First-principles data

Within rev-vdW-DF2//r2SCAN+rVV10, an inhibitor layer of 1,3-diisopropylimidazol-2-ylidene (bound by IiPr → C9H15N2* + ½ H2) on bare Ru(0001) (1.57 nm² cell) (remark: r2SCAN+rVV10 missed its lab check on layers' densities and losses; its electronic state is in doubt) is found to have a reaction energy per added molecule (from 1.9 to 2.5 per nm²) of 1.06 eV.